DFT results

La2Ag2Sn (space group Immm) by r2SCAN → dNN(Ag–Ag) 2.76 Å, dNN(Ag–Sn) 2.91 Å, dNN(La–Ag) 3.25 Å
rhombohedral K7Ta(SO4)6 (space group R-3) by r2SCAN → dNN(S–O) 1.46 Å, dNN(Ta–O) 1.97 Å, dNN(K–O) 2.67 Å
orthorhombic Zr2Ni2Zn (space group Immm) by r2SCAN → dNN(Ni–Ni) 2.38 Å, dNN(Ni–Zn) 2.45 Å, dNN(Zr–Ni) 2.65 Å
triclinic C18H13Br3N2O (space group P-1) by r²SCAN+rVV10 → dNN(C–H) 1.08 Å, dNN(C–O) 1.22 Å, dNN(C–N) 1.27 Å, dNN(C–C) 1.33 Å, dNN(C–Br) 1.95 Å
BaGaSb3 (space group Cc) by r²SCAN+rVV10 → dNN(Ga–Sb) 2.63 Å, dNN(Ba–Sb) 3.40 Å
tetragonal Sr2Ir4Sn3Sb (space group P-4m2) by r2SCAN → dNN(Ir–Sb) 2.64 Å, dNN(Ir–Sn) 2.64 Å, dNN(Sr–Sn) 3.45 Å
orthorhombic Zr5Ge2Bi2 (space group Cmce) by r2SCAN → dNN(Ge–Ge) 2.74 Å, dNN(Zr–Ge) 2.78 Å, dNN(Zr–Bi) 3.01 Å
tetragonal Ta2RuPd (space group P4/mmm) by r2SCAN → dNN(Ta–Ru) 2.72 Å, dNN(Ta–Pd) 2.88 Å
Ag3SF (space group P21/c) by r2SCAN → dNN(Ag–F) 2.21 Å, dNN(Ag–S) 2.46 Å
orthorhombic Ba2Ag5Al5 (space group Pmmm) by r2SCAN → dNN(Ag–Al) 2.75 Å, dNN(Ag–Ag) 2.93 Å, dNN(Ba–Ag) 3.25 Å
YNi9In2 (space group R-3m) by r2SCAN → dNN(Ni–Ni) 2.40 Å, dNN(Ni–In) 2.78 Å, dNN(Y–Ni) 2.81 Å
Cu2C5NH4SCl (space group Pc) by r2SCAN → dNN(Cu–Cl) 2.25 Å
rhombohedral K4ZnCl6 (space group R-3c) by r²SCAN+rVV10 → dNN(Zn–Cl) 2.50 Å, dNN(K–Cl) 3.02 Å
hexagonal La3RuIn3Ge2 (space group P-62m) by r2SCAN → dNN(Ru–In) 2.88 Å, dNN(In–Ge) 2.95 Å, dNN(La–Ru) 3.01 Å
tetragonal MnGeOS (space group P4/nmm) by r2SCAN → dNN(Mn–O) 2.03 Å, dNN(Ge–S) 2.37 Å
triclinic KWF6 (space group P-1) by r²SCAN+U → dNN(W–F) 1.89 Å, dNN(K–F) 2.82 Å
trigonal PaV(PO4)2 (space group P-3m1) by r²SCAN+U → dNN(P–O) 1.53 Å, dNN(V–O) 2.10 Å, dNN(Pa–O) 2.42 Å
orthorhombic Sr2CaSn5 (space group Cmcm) by r2SCAN → dNN(Sn–Sn) 2.99 Å, dNN(Ca–Sn) 3.23 Å, dNN(Sr–Sn) 3.40 Å
orthorhombic Ba3SiI2 (space group Fddd) by r²SCAN+rVV10 → dNN(Ba–Si) 3.24 Å, dNN(Ba–I) 3.54 Å
rhombohedral TiCo3 (space group R-3m) by r2SCAN → dNN(Co–Co) 2.44 Å, dNN(Ti–Co) 2.53 Å
hexagonal SrCdSi (space group P63/mmc) by r2SCAN → dNN(Cd–Si) 2.63 Å, dNN(Sr–Cd) 3.44 Å
Ta4Au2CN (space group P-3m1) by r2SCAN → dNN(Ta–N) 2.15 Å, dNN(Ta–C) 2.17 Å, dNN(Ta–Au) 2.87 Å
Ca3Sc2Ge3O12 (space group Ia-3d) by r2SCAN → dNN(Ge–O) 1.76 Å, dNN(Sc–O) 2.10 Å, dNN(Ca–O) 2.42 Å
rhombohedral Zr2FeNi3 (space group R-3m) by r2SCAN → dNN(Fe–Ni) 2.45 Å, dNN(Zr–Ni) 2.84 Å